Calculated properties

| formula | space group | case | theory | remark | result |
|---|---|---|---|---|---|
| ordered Ba0.5Sr0.5Mg2.5Hg2.5 | Pmmm | - | DFT (PBEsol) | - | density of states within about 0.4 eV of the Fermi energy 0.502 states/eV per atom |
| HfScIr2 | P42/mmc | +1.2% uniaxial strain along [100] | vdW-DF3-opt2 | doubtful: the cells may differ in a second way, such as a distortion that only some of them made, so their differences needn't come from the stated change | density of states within about 0.4 eV of the Fermi energy 0.598 states/eV per atom |
| Ag7LaO12 | Im-3 | - | mBEEF | - | density of states within about 0.4 eV of the Fermi energy 0.300 states/eV per atom |
| Mo3TiSe2Te6 | P3m1 | -0.5% isotropic strain within the (0001) plane | mBEEF | - | density of states within about 0.4 eV of the Fermi energy 0.263 states/eV per atom |
| Ni6Ti4ScMg | I4/mmm | -2.4% [110] uniaxial strain, lateral dimensions fixed | mBEEF | - | density of states within about 0.4 eV of the Fermi energy 0.901 states/eV per atom |
| Sn2Ni3Sb | Cmcm | - | vdW-DF2 | - | density of states within about 0.4 eV of the Fermi energy 0.488 states/eV per atom |
| Al9Cu4Ni2 | P-3m1 | - | DFT (PBEsol) | - | density of states within about 0.4 eV of the Fermi energy 0.238 states/eV per atom |
| NiPt9Ta2 | P4/mmm | - | r2SCAN meta-GGA | - | density of states within about 0.4 eV of the Fermi energy 0.493 states/eV per atom; spin polarisation in the vicinity of the Fermi level -31.61 %; maximum site-projected spin moment 1.096 Bohr magnetons |
| Al3AgTi2 | P6_3/mmc | - | GAM | - | density of states within about 0.4 eV of the Fermi energy 0.854 states/eV per atom; spin polarisation in the vicinity of the Fermi level -5.84 %; maximum site-projected spin moment 0.251 Bohr magnetons |
| Cu4CdSrO6 | Pmm2 | - | DFT-LDA | - | density of states within about 0.4 eV of the Fermi energy 0.302 states/eV per atom |
| ordered TiTaTe0.25Se0.75 | I4mm | - | HSEsol | - | density of states within about 0.4 eV of the Fermi energy 0.434 states/eV per atom |
| Lu6As2Sb3Bi | C2/m | at the lattice parameters of Y6As2Sb3Bi | r2SCAN meta-GGA | - | density of states within about 0.4 eV of the Fermi energy 0.108 states/eV per atom |
| Zr4GaB | P4/mcc | - | AM05 | - | density of states within about 0.4 eV of the Fermi energy 1.100 states/eV per atom |
| Mo3NbS7Se | Cm | - | BEEF-vdW | - | density of states within about 0.4 eV of the Fermi energy 0.306 states/eV per atom |
| Al6PSb5 | Pmmm | at 1.5 GPa | r2SCAN meta-GGA | - | density of states within about 0.4 eV of the Fermi energy 0.446 states/eV per atom |
| ordered Hf0.5Zr0.5W2MoC3 | Pm | - | r2SCAN meta-GGA | - | density of states within about 0.4 eV of the Fermi energy 0.398 states/eV per atom |